| Compound | Symmetry | Case | Theory | Remark | Result |
|---|---|---|---|---|---|
| tetragonal IrNi<sub>2</sub>PtSi<sub>2</sub> | P4mm | - | DFT (PBEsol) | - | near-Fermi-level density of states (DOS, window half-width ≈ 0.2 eV) 0.406 states/eV per atom; G<sub>H</sub> 78.86 GPa; Hill-averaged Young's modulus 214.1 GPa; elastic stiffness coefficient c<sub>11</sub> 309.8 GPa; elastic stiffness coefficient c<sub>12</sub> 223.1 GPa; elastic stiffness coefficient c<sub>13</sub> 196.6 GPa |
| cubic AgPdSc<sub>2</sub> | Fm-3m | - | hybrid DFT (HSE06) | without LO-TO splitting | maximum zone-center phonon frequency (no LO-TO splitting) 233 cm-1 |
| monoclinic AcAs<sub>4</sub>CsKLaLi<sub>4</sub> | Cm | - | DFT (PBEsol) | doubtful | direction-averaged optical dielectric constant 9.282; direction-averaged n(0) 3.047 |
| cubic GaIrTiZn | F-43m | - | SevenNet-l3i5 (machine-learned potential) | without LO-TO splitting | maximum zone-center phonon frequency (no LO-TO splitting) 237 cm-1 |
| triclinic GaSSbSe<sub>3</sub> | P1 | - | hybrid DFT (HSE06) | - | calculated band gap E<sub>g</sub> 2.13 eV |
| rhombohedral Al<sub>3</sub>GaInN<sub>5</sub> | R3m | +3% biaxial strain in the (0001) plane | CAM-B3LYP | doubtful: the k-mesh, or the interpolation on it, may be too coarse | calculated smallest direct gap 6.258 eV |
| cubic Ba<sub>2</sub>O<sub>6</sub>PdZr | Fm-3m | - | DFT (PBEsol) | doubtful | direction-averaged optical dielectric constant 7.038; direction-averaged n(0) 2.653 |
| tetragonal Ca<sub>2</sub>La<sub>2</sub>Ru | P4/mmm | - | mBEEF | - | near-Fermi-level density of states (DOS, window half-width ≈ 0.4 eV) 0.925 states/eV per atom |